{"compound": "zinc-blende GaSb", "space_group": "F-43m", "system": "As on Ga's site", "method": "DD-RSH-CAM", "remark": "a further charge may be stable; a charge may not be stable", "maximum stable charge state [e]": 2}
{"compound": "tungstenite (WS2)", "space_group": "P6_3/mmc, no. 194", "system": "Zn incorporated on the W sublattice", "method": "r2SCAN+rVV10 with HSE06 band edges", "maximum stable charge state [e]": 0.00}
{"compound": "sinoite (Si2ON2)", "system": "Zr incorporated on the Si sublattice", "method": "DD-RSH-CAM", "maximum stable charge state [e]": 1}
{"compound": "FeSi-type RuSi", "system": "S incorporated on the Si sublattice", "method": "DFT-HSE06", "remark": "a further charge may be stable; this method missed its lab check", "maximum stable charge state [e]": 2, "lowest thermodynamically stable charge state [e]": 0.00}
{"compound": "wurtzite GaN", "system": "Re incorporated on the Ga sublattice", "method": "DD-RSH-CAM", "remark": "a further charge may be stable", "maximum stable charge state [e]": 4, "lowest thermodynamically stable charge state [e]": 0.00}
{"compound": "wurtzite BeO", "space_group": "P6_3mc, no. 186", "system": "Ni incorporated on the Be sublattice", "method": "DD-RSH-CAM", "remark": "the carriers may be the host's own; a charge may not be stable; this method missed its lab check", "maximum stable charge state [e]": 2}
{"compound": "ferroelectric TaLiO3", "space_group": "R3c, no. 161", "system": "As incorporated on the Ta sublattice", "method": "DFT-HSE06", "remark": "a further charge may be stable", "maximum stable charge state [e]": 1, "lowest thermodynamically stable charge state [e]": -2}
{"compound": "alpha-AlF3", "system": "Si incorporated on the F sublattice", "method": "DFT-HSE06", "remark": "a further charge may be stable", "maximum stable charge state [e]": 3, "lowest thermodynamically stable charge state [e]": -3}
{"compound": "GeSi3", "space_group": "P-4m2", "system": "Ir on Ge's site, an ordered alloy", "method": "DD-RSH-CAM", "remark": "this method missed its lab check", "maximum stable charge state [e]": 1, "lowest thermodynamically stable charge state [e]": -1}
{"compound": "cubic diamond (C)", "system": "substitutional O impurity", "method": "DD-RSH-CAM", "maximum stable charge state [e]": 2}
{"compound": "3C-SiC", "space_group": "F-43m", "system": "In on C's site", "method": "DD-RSH-CAM", "remark": "a charge may not be stable; a further charge may be stable; this method missed its lab check", "maximum stable charge state [e]": 5}
{"compound": "Al3YN4", "space_group": "Cm, no. 8", "system": "Fe incorporated on the Al sublattice, chemically ordered alloy, 2a site, 4 N neighbors, mean bond length 1.96 Å", "method": "DD-RSH-CAM", "remark": "this method missed its lab check", "maximum stable charge state [e]": 2, "lowest thermodynamically stable charge state [e]": -1}